Computed values

AgSn2Sb3 (Cc) was studied in DFT-HSE06, where its calculated Eg equals 0.00 eV.
Within DFT-HSE06, C₁₄H₁₈Cl₂N₂ (C2) is found to have a calculated Eg of 4.81 eV.
Ti₂MnCoRh₂Ga₂ (P4̄m2) was studied in DFT-r2SCAN, where its calculated Eg equals 0.00 eV.
Within DFT-HSE06, TlUOsO6 (Imma) is found to have a calculated Eg of 1.72 eV.
BaAs₂ (Pc) was studied in GW (G0W0@r2SCAN), where its calculated Eg equals 0.92 eV.
Within DFT-HSE06, MnSn(PO4)2 (P21/m) is found to have a calculated Eg of 3.03 eV.
Tl₂MnGaSe₄ (I4̄) was studied in DFT-HSE06, where its calculated Eg equals 0.65 eV.
Ac3Al2RhO9 (P-3m1) was studied in DFT-HSE06, where its calculated Eg equals 3.67 eV.
Nd₅Tc₂O₁₂ (C2/m) was studied in DFT-r2SCAN (remark: 4f levels left out), where its calculated Eg equals 0.20 eV.
Na2MnCrF7 (P3121) was studied in DFT-HSE06, where its calculated Eg equals 4.46 eV.
CaZrCl₆ (C2/m) was studied in DFT-HSE06, where its calculated Eg equals 4.59 eV.
Within DFT-HSE06, CaCrP₄O₁₂ (C2/c) is found to have a calculated Eg of 4.03 eV.
KLuTa6Cl18 (R3) was studied in DFT-r2SCAN, where its calculated Eg equals 1.54 eV.
KCaPuBr₆ (P3̄1c) was studied in r2SCAN+rVV10, where its calculated Eg equals 1.11 eV.
Within DFT-HSE06, Li₂UPuF₈ (I4̄) is found to have a calculated Eg of 1.62 eV.
LaAg3Ti4O12 (Im-3) was studied in DFT-HSE06, where its calculated Eg equals 0.00 eV.
Within DFT-HSE06, Ba₂Zr₇O₁₆ (R3̄) is found to have a calculated Eg of 5.43 eV.
Ba2AlNbO6 (Fm-3m) was studied in DFT-HSE06, where its calculated Eg equals 4.49 eV.
Sr2FeO3Cl (P4/nmm) was studied in DFT-HSE06, where its calculated Eg equals 3.89 eV.
Within r2SCAN+rVV10, P2Cl13 (P-1) is found to have a calculated Eg of 0.00 eV.
Nb₅Si (Cmmm) was studied in DFT-r2SCAN, where its calculated Eg equals 0.00 eV.
RbCeMnSe3 (Cmcm) was studied in DFT-HSE06, where its calculated Eg equals 2.92 eV.
Within DFT-r2SCAN, La₆Ir₃Ag (P2₁/m) is found to have a calculated Eg of 0.00 eV.
Within DFT-HSE06, SrCaMnS3 (Cmcm) is found to have a calculated Eg of 2.94 eV.